First-principles data

crystal	space group	case	method	result
Ag2Ni3Sn2	Cm	(010) surface, 10.0 Å film	DFT (r2SCAN)	density of states within about 0.2 eV of the Fermi level 0.607 states/eV per atom
rock-salt yttrium antimonide	Fm-3m	-	optB88-vdW	density of states within about 0.2 eV of the Fermi level 0.139 states/eV per atom
L12 ScPt3	Pm-3m	-	AM05	density of states within about 0.2 eV of the Fermi level 0.716 states/eV per atom; mean Fermi velocity 3.814 10⁵ m/s
C54 titanium disilicide	Fddd	(001) surface, 10.6 Å film	PW91	density of states within about 0.2 eV of the Fermi level 0.566 states/eV per atom